Computed values

r2SCAN run on KYSiS4 (space group P21) finished: ν of the strongest IR band = 563 cm-1, IIR of the strongest band = 483 km/mol, total intensity of the IR-active modes = 2347 km/mol, frequency of the highest polar LO mode = 594 cm-1
r2SCAN+U and HSE06 run on ZnMnO(PO4) (space group C2/c) finished: ν of the strongest IR band = 672 cm-1, IIR of the strongest band = 1446 km/mol, total intensity of the IR-active modes = 6756 km/mol, frequency of the highest polar LO mode = 1142 cm-1
r2SCAN+rVV10 and r2SCAN run on Ga2TeSe2 (space group Cc) finished: ν of the strongest IR band = 225 cm-1, IIR of the strongest band = 142 km/mol, total intensity of the IR-active modes = 934 km/mol, frequency of the highest polar LO mode = 290 cm-1
r2SCAN+rVV10 and r2SCAN run on HgC12N6H8Br2 (space group P-1) finished: ν of the strongest IR band = 1407 cm-1, IIR of the strongest band = 689 km/mol, total intensity of the IR-active modes = 2497 km/mol, frequency of the highest polar LO mode = 3210 cm-1
r2SCAN+U and HSE06 run on dysprosium orthoferrite (space group Pnma) finished: ν of the strongest IR band = 319 cm-1, IIR of the strongest band = 963 km/mol, total intensity of the IR-active modes = 4948 km/mol, frequency of the highest polar LO mode = 666 cm-1
r2SCAN run on BaTaF7 (space group Pa-3) finished: ν of the strongest IR band = 541 cm-1, IIR of the strongest band = 525 km/mol, total intensity of the IR-active modes = 2444 km/mol, frequency of the highest polar LO mode = 651 cm-1
r2SCAN and PBEsol+U run on LaMnN2 (space group Pmmn) finished: ν of the strongest IR band = 516 cm-1, IIR of the strongest band = 2289 km/mol, total intensity of the IR-active modes = 7471 km/mol, frequency of the highest polar LO mode = 679 cm-1
r2SCAN run on K4CaU3O12 (space group Im-3m) finished: ν of the strongest IR band = 464 cm-1, IIR of the strongest band = 13219 km/mol, total intensity of the IR-active modes = 23008 km/mol, frequency of the highest polar LO mode = 755 cm-1
r2SCAN+U and HSE06 run on Cu2NiSiO5 (space group C2/m) finished: ν of the strongest IR band = 946 cm-1, IIR of the strongest band = 844 km/mol, total intensity of the IR-active modes = 5166 km/mol, frequency of the highest polar LO mode = 1017 cm-1
r2SCAN run on aluminum tantalate (space group C2/m) finished: ν of the strongest IR band = 493 cm-1, IIR of the strongest band = 1259 km/mol, total intensity of the IR-active modes = 6534 km/mol, frequency of the highest polar LO mode = 1054 cm-1
r2SCAN run on ScNb3(PO4)6 (space group R3) finished: ν of the strongest IR band = 922 cm-1, IIR of the strongest band = 9617 km/mol, total intensity of the IR-active modes = 54846 km/mol, frequency of the highest polar LO mode = 1299 cm-1
r2SCAN+rVV10 and r2SCAN run on C2H4N8O2Zn (space group C2/c) finished: ν of the strongest IR band = 3450 cm-1, IIR of the strongest band = 2835 km/mol, total intensity of the IR-active modes = 10294 km/mol, frequency of the highest polar LO mode = 3498 cm-1
r2SCAN run on CaPt3O6 (space group Cmmm) finished: ν of the strongest IR band = 592 cm-1, IIR of the strongest band = 1557 km/mol, total intensity of the IR-active modes = 4361 km/mol, frequency of the highest polar LO mode = 685 cm-1
r2SCAN+U and HSE06 run on Ca2VO3 (space group P-3m1) finished: ν of the strongest IR band = 407 cm-1, IIR of the strongest band = 1364 km/mol, total intensity of the IR-active modes = 3736 km/mol, frequency of the highest polar LO mode = 594 cm-1
r2SCAN run on CuHg2BS4 (space group I-4) finished: ν of the strongest IR band = 573 cm-1, IIR of the strongest band = 1361 km/mol, total intensity of the IR-active modes = 2929 km/mol, frequency of the highest polar LO mode = 613 cm-1
r2SCAN+rVV10 and HSE06 run on C8H10MnN12 (space group P-1) finished: ν of the strongest IR band = 2165 cm-1, IIR of the strongest band = 4048 km/mol, total intensity of the IR-active modes = 14322 km/mol, frequency of the highest polar LO mode = 3536 cm-1
r2SCAN+U and PBEsol+U run on uranium nitride chloride (space group P4/nmm) finished: ν of the strongest IR band = 332 cm-1, IIR of the strongest band = 3127 km/mol, total intensity of the IR-active modes = 4038 km/mol, frequency of the highest polar LO mode = 618 cm-1
r2SCAN and PBEsol+U run on barium manganese arsenide (space group I4/mmm) finished: ν of the strongest IR band = 212 cm-1, IIR of the strongest band = 562 km/mol, total intensity of the IR-active modes = 967 km/mol, frequency of the highest polar LO mode = 244 cm-1
r2SCAN+rVV10 and r2SCAN run on MgCd4Te5 (space group R3m) finished: ν of the strongest IR band = 141 cm-1, IIR of the strongest band = 351 km/mol, total intensity of the IR-active modes = 1518 km/mol, frequency of the highest polar LO mode = 277 cm-1
r2SCAN+U and HSE06 run on Sr3Fe2(SeO3)6 (space group R-3c) finished: ν of the strongest IR band = 655 cm-1, IIR of the strongest band = 3030 km/mol, total intensity of the IR-active modes = 18204 km/mol, frequency of the highest polar LO mode = 868 cm-1
r2SCAN run on InAlWO6 (space group P-31c) finished: ν of the strongest IR band = 508 cm-1, IIR of the strongest band = 3076 km/mol, total intensity of the IR-active modes = 9954 km/mol, frequency of the highest polar LO mode = 800 cm-1
r2SCAN run on Ca2TiO4 (space group I4/mmm) finished: ν of the strongest IR band = 45 cm-1, IIR of the strongest band = 2831 km/mol, total intensity of the IR-active modes = 10609 km/mol, frequency of the highest polar LO mode = 824 cm-1
r2SCAN+U and PBEsol+U run on BaCo2Sn2O7 (space group C2/m) finished: ν of the strongest IR band = 289 cm-1, IIR of the strongest band = 1156 km/mol, total intensity of the IR-active modes = 8612 km/mol, frequency of the highest polar LO mode = 771 cm-1
r2SCAN+rVV10 and r2SCAN run on GaSiTe (space group R-3m) finished: ν of the strongest IR band = 185 cm-1, IIR of the strongest band = 200 km/mol, total intensity of the IR-active modes = 221 km/mol, frequency of the highest polar LO mode = 341 cm-1